First-principles data

TiTh2O6 [#15], (310) face by r2SCAN meta-GGA (remark: perhaps lowered by a distortion) → γ_surf 1.01 J/m2
ZrCuAgTe3 [#12] by the study of doping limits (r²SCAN+rVV10, against HSE06's band edges) → CBM energy minus n-type Fermi-level pinning energy 0.20 eV, p-type doping limit above the VBM -0.17 eV
Pt2PdCo [#123], (203) face by r2SCAN meta-GGA → γ_surf 1.82 J/m2
ordered Ba0.75Sr0.25O [#221] by HSE06 hybrid DFT → calculated VBM–CBM gap 3.46 eV
AlCu2 [#139], (103) face by r2SCAN meta-GGA → work function 4.81 eV
Al2GaAs3 [#61] by r²SCAN+rVV10 → volume per atom 23.8 Å³ per atom
HgPd8K3 [#156] by r2SCAN meta-GGA → magnetization M 0.00 μ_B/atom
CsIr2As2 [I4/mmm], face: (0 0 1) by r2SCAN meta-GGA → area fraction of {001} facets in the Wulff shape 48 %
GaAsO4 [P21/c], (11-1) surface by r²SCAN+rVV10 → semilocal EA 6.26 eV, semi-local DFT ionization potential (IP) 8.22 eV
GaCr8Te16 [P-3m1] by r²SCAN+rVV10 → interlayer slip barrier per unit area 5.35 meV Å⁻², energy barrier for interlayer sliding at the more resistant gap if two exist 5.35 meV Å⁻²
antiperovskite PtFe3N by r2SCAN meta-GGA → magnetization M 1.75 μ_B/atom; vs observed: saturation moment per atom 1.58 μB (fcc)
V3Hf2KO12 [#167] by HSE06 hybrid DFT → calculated direct band gap 4.65 eV
CuNiSr2 [#38] by r2SCAN meta-GGA → E_f 0.02 eV atom⁻¹
As4O6 [Cmcm] by r2SCAN meta-GGA → clamped-ion permittivity ε∞ computed with the r2SCAN functional 2.57
Bi23GdSe30S6 [#8] by r²SCAN+rVV10 → volume per atom 29.8 Å³ per atom
CuNaRb4O3 [#12] by HSE06 hybrid DFT → calculated VBM–CBM gap 2.11 eV
Th3CeO8 [#166] by r2SCAN meta-GGA → E_f -4.07 eV atom⁻¹
Cu2Te3 [#51] by r2SCAN meta-GGA → E_f 0.01 eV atom⁻¹
Sb2Te3 [P-3c1] by r²SCAN+rVV10 → E_f -0.12 eV atom⁻¹; vs observed: Sb2Te3 (R-3m): formation enthalpy -14 kcal/mol (reduced to 298 K from high-temperature data, EMF)
Mo2P [#11] by r2SCAN meta-GGA → E_f -0.46 eV atom⁻¹
TiO2 [#42] by HSE06 hybrid DFT → calculated VBM–CBM gap 3.43 eV; vs observed: TiO2 (phase not stated): band gap 3.03 eV (0 K, direct)
V3O5 [#63] by r²SCAN+rVV10 → calculated density 4.42 g/cc, E_compound − E_competing phases 34 meV/atom, cohesive energy of the solid 6.32 eV atom⁻¹, density of states at the Fermi energy 0.26 per eV per atom; vs observed: V3O5 (P2/c): density 4.73 g/cm³
RbLuO2 [R-3m] by r²SCAN+rVV10 → E_f -3.00 eV atom⁻¹
Ta2CaO4 [#57] by r2SCAN meta-GGA (remark: no self-trapped carrier was found) → energy gain on self-trapping of an excess electron 0.00 eV
NbHfGe [#194] by r2SCAN meta-GGA → volume per atom 17.8 Å³ per atom
Rh6RuMg4P6 [#229] by DFT (PBEsol) → magnetization M 0.00 μ_B/atom
In4HfRuB6O18 [#2] by r2SCAN meta-GGA → E_f -2.33 eV atom⁻¹
HgAsO3I [#2] by r²SCAN+rVV10 → E_compound − E_competing phases 22 meV/atom
WTl2O4 [#19], (201) face by r²SCAN+rVV10 (remark: perhaps lowered by a distortion) → γ_surf 0.35 J/m2
wurtzite MgTe [#186] by G0W0 with spin-orbit coupling → calculated VBM–CBM gap 3.88 eV; vs observed: band gap 3.49 eV (β, wurtzite, direct)
Ti4MgC2N3 [#71] by r2SCAN meta-GGA → calculated density 4.78 g/cc, E_compound − E_competing phases 10 meV/atom, cohesive energy of the solid 6.43 eV atom⁻¹, density of states at the Fermi energy 0.16 per eV per atom
BiSc [#194], (10-10) face by r2SCAN meta-GGA → adsorption energy of the undissociated NH3 molecule with the r²SCAN meta-GGA -1.22 eV